Simulation summary

At the r²SCAN level, tin replacing gallium complexed with an oxygen interstitial in monoclinic InGaZnO4 [P2/m] (Ga and Zn ordered in rows, charge -1, Cs symmetry, local vibrational mode: the 2nd highest of 2 found about its light atoms, mainly a stretch of Sn-O) (remark: its lab check passed, but had no case like this; further local modes may be missing) shows a harmonic wavenumber of 741 cm-1 and a harmonic wavenumber (¹⁸O in place of ¹⁶O at the defect's O) of 724 cm-1.
According to r2SCAN+rVV10, the band of the symmetric C-H stretch of CH3 bonded to N (4 modes per cell) at the reacting site after the step O-H* + HfCp(NMe2)3 → O-Hf(C5H5)(NMe2)2* + HNMe2 on α-cristobalite SiO2(101) with a single-silanol density of 4.9 nm⁻² (1.6 nm² cell) (remark: such values missed their lab check in r2SCAN+rVV10; the product may have lower forms) has a harmonic wavenumber (intensity-weighted mean) of 2950 cm-1, an anharmonic wavenumber (Morse estimate) of 2819 cm-1 and a harmonic wavenumber with D in place of H of 2120 cm-1.
According to rev-vdW-DF2, the band of the symmetric Si-Cl stretch of Cl bonded to Si (mixed with the Si-Si stretch of SiH bonded to two Cl and Si; one mode per cell) at the reacting site after the step SiHCl3(g) → SiHCl2* + Cl* (at two bonded surface atoms (bare Si and bare Si)) on H-terminated Si(110) (apart from the reaction site) (1.3 nm² cell) (remark: the product may have lower forms) has a harmonic wavenumber of 508 cm-1.
At the ωB97X-D3(BJ) level, gaseous GaF(OH)⁻ (singlet, anion of: fluoro(hydroxo)gallium) shows a harmonic wavenumber (mode 1 of 6 in ascending order) of 207 cm-1, a harmonic wavenumber (mode 2 of 6 in ascending order) of 444 cm-1, a harmonic wavenumber (mode 3 of 6 in ascending order) of 445 cm-1, a harmonic wavenumber (mode 4 of 6 in ascending order) of 528 cm-1, a harmonic wavenumber (mode 5 of 6 in ascending order) of 770 cm-1 and a harmonic wavenumber (mode 6 of 6 in ascending order) of 3841 cm-1.
According to rev-vdW-DF2, the band of the antisymmetric deformation of CH3 bonded to C (mixed with the scissor of CH2 bonded to C and N; 5 modes per cell) at the reacting site after the step Ge-H* + Hf(NEtMe)4 → Ge-Hf(NEtMe)3* + HNEtMe on H–Ge(100)(2×1) with one Ge–H bond per dimer atom (1.3 nm² cell) (remark: the product may have lower forms) has a harmonic wavenumber (intensity-weighted mean) of 1432 cm-1.
According to ωB97X-D3(BJ), gaseous ReO2F⁻ (doublet, anion of: fluorodioxorhenium) has a harmonic wavenumber (mode 1 of 6 in ascending order) of 174 cm-1, a harmonic wavenumber (mode 2 of 6 in ascending order) of 186 cm-1, a harmonic wavenumber (mode 3 of 6 in ascending order) of 286 cm-1, a harmonic wavenumber (mode 4 of 6 in ascending order) of 601 cm-1, a harmonic wavenumber (mode 5 of 6 in ascending order) of 927 cm-1 and a harmonic wavenumber (mode 6 of 6 in ascending order) of 1028 cm-1.
At the rev-vdW-DF2 level, the band of the bend of OH bonded to Hf and In (the higher in wavenumber of 2 such; one mode per cell) at the reacting site after the step O-H* + HfCl4 → O-HfCl3* + HCl on hydroxylated bixbyite In2O3(111), with 3.4 bridging OH per nm² (1.8 nm² cell) (remark: such values missed their lab check in r2SCAN+rVV10; noisy force constants; the product may have lower forms) shows a harmonic wavenumber of 820 cm-1.
According to PBEsol at r2SCAN's lattice, gallium replacing silicon complexed with a carbon interstitial in 4H-SiC (4H polytype, charge +1, Cs symmetry, local vibrational mode: the only one, mainly a stretch of C-C) has a harmonic wavenumber of 1802 cm-1.
At the ωB97X-D3(BJ) level, gaseous RhO2 (name: rhodium dioxide) shows a harmonic wavenumber (mode 1 of 3 in ascending order) of 192 cm-1, a harmonic wavenumber (mode 2 of 3 in ascending order) of 848 cm-1 and a harmonic wavenumber (mode 3 of 3 in ascending order) of 894 cm-1.
According to ωB97X-D3(BJ), gaseous OsOF⁻ (singlet, anion of: fluorooxoosmium) has a harmonic wavenumber (mode 1 of 4 in ascending order) of 125 cm-1, a harmonic wavenumber (mode 2 of 4 in ascending order) of 128 cm-1, a harmonic wavenumber (mode 3 of 4 in ascending order) of 610 cm-1 and a harmonic wavenumber (mode 4 of 4 in ascending order) of 1073 cm-1.
According to PBEsol at r2SCAN's lattice, niobium replacing zirconium complexed with interstitial hydrogen in monoclinic ZrO2 [P2_1/c] (charge 0, C1 symmetry, local vibrational mode: the 2nd highest of 3) has a harmonic wavenumber of 1156 cm-1.
According to rev-vdW-DF2, the band of the wag of H bonded to two Ga (one mode per cell) at the reacting site after the step H2O(g) → OH* + H* (at an adatom and the nearest rest atom (bare Ga and bare Ga)) on clean GaN(0001)-2×2 with Ga adatoms (1.0 nm² cell) (remark: the product may have lower forms) has a harmonic wavenumber of 581 cm-1.
At the RPBE at r2SCAN's lattice level, interstitial H in C [Fd-3m] (charge -1, D3d symmetry, local vibrational mode: the highest of 2) (remark: rough, as the stretch pulls hard on its neighbours) shows a harmonic wavenumber of 2451 cm-1.
According to r2SCAN+rVV10, the band of the bend of OH bonded to three Mg (6 modes per cell) at the reacting site after the step O-H* + MoO2Cl2 → O-MoO2Cl* + HCl on hydroxylated MgO(111), with 13.1 bridging OH per nm² (0.9 nm² cell) (remark: such values missed their lab check in r2SCAN+rVV10; the product may have lower forms; less sure, as it couples to atoms that were held) has a harmonic wavenumber (intensity-weighted mean) of 697 cm-1 and a harmonic wavenumber with D in place of H of 534 cm-1.
At the rev-vdW-DF2 level, the band of the antisymmetric deformation of CH3 bonded to C (mixed with the antisymmetric deformation of CH3 bonded to N; scissor of CH2 bonded to C and N; 10 modes per cell) at the reacting site after the step Hf(NEtMe)4 → Hf(NEtMe)3* + NEtMe* on bare (0001)-oriented β-Si3N4 surface (1.5 nm² cell) (remark: such values missed their lab check in r2SCAN+rVV10; the product may have lower forms) shows a harmonic wavenumber (intensity-weighted mean) of 1424 cm-1.
At the r2SCAN+rVV10 level, a loss peak (mostly the O-H stretch of hydrogen-bonded OH bonded to two Hf) in the infrared difference spectrum (after less before, reacting groups only, field normal to the surface, 20 cm-1 line width) of the step O-H* + HfCl4 → O-HfCl3* + HCl on hydroxyl-terminated monoclinic HfO2(-111) with 2.3 terminal and 2.3 bridged OH per nm² (1.3 nm² cell) (remark: such values missed their lab check in r2SCAN+rVV10; the product may have lower forms) shows a harmonic wavenumber of 3113 cm-1.
At the rev-vdW-DF2 level, the band of the symmetric N-C stretch of CH3 bonded to N (mixed with the rock of CH3 bonded to N; 3 modes per cell) at the reacting site after the step N-H* + Hf(NMe2)4 → N-Hf(NMe2)3* + HNMe2 on (10-10) surface of AlN with one NH2 group bonded to each outermost aluminum and one hydrogen atom to each outermost nitrogen (0.9 nm² cell) (remark: the product may have lower forms) shows a harmonic wavenumber (intensity-weighted mean) of 944 cm-1.
According to ωB97X-D3(BJ), gaseous ICl2⁻ (singlet, anion of: iodine dichloride) has a harmonic wavenumber (mode 1 of 4 in ascending order) of 111 cm-1, a harmonic wavenumber (mode 2 of 4 in ascending order) of 112 cm-1, a harmonic wavenumber (mode 3 of 4 in ascending order) of 233 cm-1 and a harmonic wavenumber (mode 4 of 4 in ascending order) of 272 cm-1.
According to HSE06 at r2SCAN's lattice, silicon replacing gallium complexed with interstitial hydrogen in CuAu-I ordered InGaAs2 (In and Ga in alternate (001) planes (the real alloy is mostly random), charge 0, Cs symmetry, local vibrational mode: the 2nd highest of 5, a bend or wag of H across its bond to Si) has a harmonic wavenumber (64-site cell, one k-point) of 898 cm-1.
At the PBEsol at r2SCAN's lattice level, interstitial boron in zinc-blende SiGe [F-43m] (an ordered alloy, charge -1, Cs symmetry, local vibrational mode: the 2nd highest of 5 found about its light atoms) (remark: the defect has a further local mode, which wasn't calculated; may depend on the cell's size and k-points) shows a harmonic wavenumber of 649 cm-1.
At the PBEsol at r2SCAN's lattice level, C on Al's site next to interstitial O in α-Al2O3 [R-3c] (charge +2, C1 symmetry, local vibrational mode: the highest of 5) (remark: its lab check passed, but had no case like this) shows a harmonic wavenumber of 1142 cm-1.
At the r2SCAN+rVV10 level, the band of the skeletal bend at N bonded to two C, Hf and Ru (the lower in wavenumber of 2 such; one mode per cell) at the reacting site after the step Hf(NMe2)4 → Hf(NMe2)3* + NMe2* on uncovered (0001) face of ruthenium (1.0 nm² cell) (remark: such values missed their lab check in r2SCAN+rVV10; the product may have lower forms) shows a harmonic wavenumber of 421 cm-1 and a harmonic wavenumber with D in place of H of 368 cm-1.
At the ωB97X-D3(BJ) level, gaseous CuH2⁻ (singlet, anion of: copper dihydride) shows a harmonic wavenumber (mode 1 of 4 in ascending order) of 629 cm-1, a harmonic wavenumber (mode 2 of 4 in ascending order) of 629 cm-1, a harmonic wavenumber (mode 3 of 4 in ascending order) of 1466 cm-1 and a harmonic wavenumber (mode 4 of 4 in ascending order) of 1605 cm-1.